Computed values

crystal & method & remark & ΔE_elec of reaction [eV] & reaction Gibbs energy at 200 °C with all gaseous species at partial pressures of 1 bar [eV] & reaction Gibbs energy at 300 °C with all gaseous species at partial pressures of 1 bar [eV] & reaction Gibbs energy at 400 °C with all gaseous species at partial pressures of 1 bar [eV] \\
\hline
reaction MoO2I2(g) + 2/3 NH3(g) → Mo(s) + 1/3 N2(g) + O2(g) + 2 HI(g) & rev-vdW-DF2 & this method missed its lab check, putting depositions too far uphill & 5.99 & 4.71 & 4.50 & 4.29 \\